Simulation summary

compound & symmetry & system & functional & avg. NN distance r$_{NN}$ [angstrom] & z$_{max}$ − z$_{min}$ of the slab's atomic positions [angstrom] & smallest interatomic separation [angstrom] \\
\hline
Ga4P3Sb & Cm & (010) surface, 7.9 Å film & HSE06 & 2.377 & 7.061 & 2.318 \\
InAg$_{2}$Dy & #225 & (110) slab, 4.9 Å film & PBEsol & 2.894 & 2.599 & 2.874 \\